Computed values

KCuMn3Se4 in Cmme by r2SCAN meta-GGA → signed distance to the hull of all other phases (positive above) 25 meV atom⁻¹
InVO3 in Cc by r²SCAN+U → calculated smallest valence-to-conduction band separation at the same k-point 1.44 eV
Mn7PoO12 in Pmm2 by r2SCAN meta-GGA → formation energy from the elements -1.87 eV per atom
NaGdPb in P6_3/mmc by GGA-PBE → density 7.51 g/cm3, signed distance to the hull of all other phases (positive above) 110 meV atom⁻¹, atomization energy per atom 2.85 eV per atom, N(EF) 0.32 per eV per atom